Computed values

PBEsol predicts that a neutral vacancy on the gold sublattice (V_Au) in Au4Pt5 [I4/mmm] (27-atom host supercell, Pt-rich regime) has an E_f of 1.22 eV.

PBEsol predicts that GaLiSeS [I212121] has a strong-absorption onset (α = 10 μm⁻¹) of 3.196 eV, a reflectivity R(λ = 589 nm) of 21.21 %, a 589 nm refractive index of 2.707, an optical extinction coefficient at a wavelength of 589 nm of 0.000, a 193 nm refractive index of 2.246 and an optical extinction coefficient at a wavelength of 193 nm of 1.852.